When a freestanding sheet of As1 Co2 Te2 is calculated with HSE06+D3(BJ), the calculated energy band gap is 0.00 eV.
We ran DD-r²SCANH on scheelite-type SrMoO4 (space group I41/a) and found that its calculated energy band gap is 6.44 eV.
When Li2 S3 W1 (space group R-3c, no. 167) is calculated with HSE, the calculated energy band gap is 0.00 eV.
When Pd2 Pt1 Yb1 (space group P4/mmm, no. 123) is calculated with HSE, the calculated energy band gap is 0.00 eV.
We ran HSE on Ga1 La1 Mg1 Y1 (space group P4mm, no. 99) and found that its calculated energy band gap is 0.00 eV.
We ran B1WC on SnPbSb2O4ICl (space group Amm2) (1 + 1 superlattice) and found that its calculated energy band gap is 2.63 eV.
When Au1 Cd2 In2 Rh1 (space group P4mm, no. 99) (1/1 SL) is calculated with HSE, the calculated energy band gap is 0.00 eV.
We ran HSE on Ba1 O1 Sn1 Sr2 (space group P4/mmm, no. 123) and found that its calculated energy band gap is 0.00 eV.
When HfTiNb4 (space group Amm2) (1 + 1 superlattice) is calculated with HSE, the calculated energy band gap is 0.00 eV.
When Al3 Hf1 Zr1 (space group Cc, no. 9) (2/2 SL) is calculated with HSE, the calculated energy band gap is 0.00 eV.
When a sheet of Te2As2S (two layers, turned 180°, Te over S) is calculated with HSE06+D3, the calculated energy band gap is 1.21 eV.
When Hf2 Sn1 (space group I4/mmm, no. 139) is calculated with HSEsol, the calculated energy band gap is 0.00 eV.
We ran vdW-DF3-opt2 on Li1 Na1 O6 Ta2 (space group R3, no. 146) (2/2 SL) and found that its calculated energy band gap is 3.48 eV.
We ran MN12-SX on PdNiSi (space group P4/nmm) and found that its calculated energy band gap is 0.00 eV.
When Ag2 Al2 Cu2 Mn1 Zn1 (space group P4mm, no. 99) (1/1 SL) is calculated with MS0, the calculated energy band gap is 0.00 eV.
When Ac2 Cl1 F1 H2 I2 (space group R3m, no. 160) (2/2 SL) is calculated with HSE06+D3(BJ), the calculated energy band gap is 2.20 eV.
We ran optPBE-vdW on Ag1 F5 K2 (space group P4/mmm, no. 123) and found that its calculated energy band gap is 0.00 eV.
We ran r²SCAN-L on Nb3Rh (space group Pm-3n) and found that its calculated energy band gap is 0.00 eV. In the lab, Nb3Rh (Pm-3n) shows a band gap of 0 eV (A15, a metal, no gap).
When Mo1 Rh2 Ta1 (space group P4/mmm, no. 123) (1/1 SL) is calculated with HSE, the calculated energy band gap is 0.00 eV.
When ordered Mg0.75Zn0.25Se (space group P-43m, no. 215) is calculated with evGW@r²SCAN, the calculated energy band gap is 4.16 eV.
When Ge2 N4 O1 S1 Si2 (space group Cm, no. 8) (2/2 SL) is calculated with DD-r²SCANH, the calculated energy band gap is 5.81 eV.
When Bi1 In2 O6 Y1 (space group P-3m1, no. 164) (1/1 SL) is calculated with evGW0@PBEsol, the calculated energy band gap is 2.22 eV.
When ordered Zr0.5Ti0.5Si2 (space group C2/m, no. 12) (2/2 SL) is calculated with GGA-PBEsol, the calculated energy band gap is 0.00 eV.
We ran r²SCAN on Co1 Fe1 Mg1 Nb1 (space group P4/mmm, no. 123) (2/2 SL) and found that its calculated energy band gap is 0.00 eV.